First-principles data

We ran r²SCAN on HSE06 geometries on a Ga atom occupying an Al lattice site neighboring a C atom occupying a N lattice site (GaAl–CN) in aluminum nitride (AlN) (charge 0, spin 1/2, about C1 symmetry, nucleus: Al with 3 N at 1.88 to 1.91 Å and 1 C at 1.94 Å, 1.94 Å from the atom with the most spin) (remark: the isotropic part lacks core polarization) and found that its ²⁷Al Fermi contact coupling A_iso is -22.0 MHz and its b(²⁷Al) = (A∥ − A_iso)/2 is 2.54 MHz.
When C on Al's site next to F on O's site in alpha-Al2O3 in R-3c (charge +1, spin 1/2, about C1 symmetry, nucleus: Al with 6 O at 1.76 to 2.17 Å, 3.14 Å from the atom with the most spin) is calculated with hybrid DFT (HSE06) (remark: the isotropic part lacks core polarization), the ²⁷Al Fermi contact coupling A_iso is 13.2 MHz and the b(²⁷Al) = (A∥ − A_iso)/2 is 1.36 MHz.